Calculations on C at the Σ5 (001) twist grain boundary in bcc Mo (interstitial, 2.01 solute atoms per nm²) with LAK + Landauer transport (remark: the same calculation in r2SCAN missed its lab check on pure metals' clean boundaries; may not be converged) yield an added area-specific resistance vs. the undoped boundary of 0.24 fΩ m², a resistance–area product (RA) of 1.43 fΩ m², a mean electron reflectance of 63.0 % and a Landauer conductance per unit area of 0.4421 ×10¹⁵ S/m².
With LAK + Landauer transport, we obtain for Al impurity at the hcp Ru (11-21)[1-100] symmetric tilt GB (solute in place of Ru, solute density per area 2.39 nm⁻²) (remark: the same calculation in r2SCAN missed its lab check on pure metals' clean boundaries; may not be converged) an added area-specific resistance vs. the undoped boundary of 0.14 fΩ m², a resistance–area product (RA) of 0.538 fΩ m², a mean electron reflectance of 45.8 % and a Landauer conductance per unit area of 0.8516 ×10¹⁵ S/m².